Calculated properties

a-InGaZnO<sub>4</sub> obtained at a quenching rate of 270 K ps⁻¹, Zn atom (bonded to 4 O; 3.80 Å from the defect) at interstitial H (charge -1; as a hydroxyl; nearest metals In at 2.6 Å, In at 2.7 Å, Ga at 2.8 Å, In at 2.8 Å and In at 3.0 Å) by r2SCAN meta-GGA (remark: not checked against measurements; a learned potential made the glass; metals trap two of the electrons, and in HSE06 such forms are almost never as stable as charge +1; includes a lasting rearrangement of the glass; without the cell's charged background, about 0.2 eV higher per unit of positive charge; with the core hole its sign may differ) -> Zn 1s XPS binding energy shift (initial-state approximation) referenced to the mean of all Zn sites in the defect-free film -0.90 eV, initial-state contribution to the Zn 1s binding energy shift, referenced to the same atom with no defect present -0.28 eV